orthorhombic Zn4ZrSc (#71); r2SCAN; unscreened plasma energy of free electrons: 4.35 eV; least unscreened plasma energy over polarisations: 4.02 eV; lowest plasmon: 14.78 eV; plasmonic quality −ε1/ε2 at 633 nm: 0.36; sunlight absorbed by an opaque piece: 44 %; daylight through a 10 nm film: 38 %
hexagonal Cu5Si (#189); r2SCAN; unscreened plasma energy of free electrons: 7.24 eV; least unscreened plasma energy over polarisations: 6.76 eV; plasmonic quality −ε1/ε2 at 633 nm: 1.0; sunlight absorbed by an opaque piece: 28 %; daylight through a 10 nm film: 34 %; mean interband ε2 from 800 to 2500 nm: 34
tetragonal Fe5Hf4Sc (#123); r2SCAN; unscreened plasma energy of free electrons: 3.99 eV; least unscreened plasma energy over polarisations: 3.64 eV; lowest plasmon: 16.09 eV; sunlight absorbed by an opaque piece: 49 %; daylight through a 10 nm film: 21 %; width of hyperbolic range: 0.00 eV
PdTe2Se4 (Cmmm); r2SCAN+rVV10; unscreened plasma energy of free electrons: 4.85 eV; least unscreened plasma energy over polarisations: 4.53 eV; lowest plasmon: 18.38 eV; plasmonic quality −ε1/ε2 at 633 nm: 1.3; sunlight absorbed by an opaque piece: 22 %; daylight through a 10 nm film: 27 %
hexagonal In3Au2PdY3 (#189); r2SCAN; unscreened plasma energy of free electrons: 3.78 eV; least unscreened plasma energy over polarisations: 2.62 eV; lowest plasmon: 11.05 eV; sunlight absorbed by an opaque piece: 45 %; daylight through a 10 nm film: 24 %; width of hyperbolic range: 0.18 eV
tetragonal Ga2Rh2SrB (#123); r2SCAN; unscreened plasma energy of free electrons: 3.40 eV; least unscreened plasma energy over polarisations: 3.13 eV; lowest plasmon: 14.44 eV; sunlight absorbed by an opaque piece: 51 %; daylight through a 10 nm film: 36 %; width of hyperbolic range: 0.00 eV
tetragonal Au3Ag12Cu (#123); r2SCAN; unscreened plasma energy of free electrons: 8.08 eV; least unscreened plasma energy over polarisations: 8.01 eV; plasmonic quality −ε1/ε2 at 633 nm: 11; sunlight absorbed by an opaque piece: 12 %; daylight through a 10 nm film: 61 %; width of hyperbolic range: 0.00 eV
tetragonal Y4PSe3 (#139); r2SCAN; unscreened plasma energy of free electrons: 4.99 eV; least unscreened plasma energy over polarisations: 3.13 eV; lowest plasmon: 2.20 eV; width of clear window above plasmon: 0.25 eV; plasmonic quality −ε1/ε2 at 633 nm: 1.4; sunlight absorbed by an opaque piece: 40 %